DFT results

We ran DFT (LDA) on non-centrosymmetric orthorhombic Pca21 Hf₀.₅Zr₀.₅O₂ with Se on 1.56% of the anion positions (zero external stress, one Hf₁₆Zr₁₆O₆₃Se SQS supercell, one domain, index 1 for the long axis and 3 for the polar axis, pointing along P relative to fluorite) (remark: not checked against measurements) and found that its piezoelectric strain coefficient d33 is -2.8 pm/V, its piezoelectric strain coefficient d31 is -1.2 pm/V, its piezoelectric strain coefficient d32 is -1.9 pm/V, its piezoelectric strain coefficient d15 is -0.9 pm/V, its piezoelectric strain coefficient d24 is 8.1 pm/V and its d33,f of a substrate-clamped film along the c axis is -3.96 pm/V.